Computed values

With r2SCAN+rVV10, we obtain for SnSi$_2$S$_6$ (#43) a formation energy of -0.64 eV/atom. With PBE, we obtain for Ce3PbP (Pm-3m) a net magnetization of 0.52 μ_B/atom. With HSEsol, we obtain for Ca2SiSe4 (Fddd) a calculated minimum direct band gap of 2.96 eV, a ρ$_{calc}$ of 3.69 g/cc and an energy relative to the most stable decomposition products of 55 meV atom⁻¹. Calculations on KLiMnSe2 (I-4m2) with r2SCAN yield an atomic volume of 24.1 Å³ per atom. With r2SCAN+U fit to orders, mean field, we obtain for MnO (P63/mmc) (transition: Néel) a mean-field T_N from exchange constants fitted to magnetic orderings of 232 K. Calculations on La$_2$H$_3$Se (#164) with r2SCAN yield an atomic volume of 16.7 Å³ per atom. With r2SCAN+U+rVV10, we obtain for Mn3W2Cl12 (C2/m) an atomic volume of 24.9 Å³ per atom. With PBEsol, we obtain for chalcopyrite CdGeAs$_2$ (#122) a ρ$_{calc}$ of 5.57 g/cc and a density of states at the Fermi level of 0.00 per eV per atom. Experiment gives it a density of 5.6 g/cm³ (chalcopyrite, 298 K, crystalline). Calculations on KCr5Se8 (C2/m) with r2SCAN fit to orders, mean field yield a mean-field estimate of the Curie point from J$_{ij}$ fitted to spin-configuration energies of 267 K. With r2SCAN+rVV10, we obtain for Sr$_3$Ge$_2$O$_4$Te$_3$ (#160) a ρ$_{calc}$ of 5.15 g/cc, an energy relative to the most stable decomposition products of -13 meV atom⁻¹ and an E$_{coh}$ of 4.75 eV/atom. With r2SCAN, we obtain for CsCl-type PdCu a ρ$_{calc}$ of 10.67 g/cc, an energy relative to the most stable decomposition products of -28 meV atom⁻¹, an E$_{coh}$ of 4.12 eV/atom and a density of states at the Fermi level of 0.55 per eV per atom. Calculations on TbCl2F (C2/c) with r2SCAN yield an atomic volume of 20.7 Å³ per atom. Calculations on Rb2PdTe (Cmcm) with HSE06 yield a net magnetization of 0.00 μ_B/atom. With PBE, we obtain for LaBiO2Te (Cmcm) a ρ$_{calc}$ of 7.77 g/cc, an energy relative to the most stable decomposition products of 70 meV atom⁻¹ and an E$_{coh}$ of 5.01 eV/atom. With r2SCAN, we obtain for MnTc$_2$N$_3$ (#123) a largest site-resolved magnetic moment of 2.83 μB, a volume magnetization μ$_{0M}$ of 0.00 T, an abs((N_↑ − N_↓)/(N_↑ + N_↓)) at E$_F$ of 0.0 % and an energy change from FM to the most stable non-FM ordering of -9 meV per magnetic atom. Calculations on CuMn$_2$F$_6$ (#13) with r2SCAN+U yield an atomic volume of 13.0 Å³ per atom.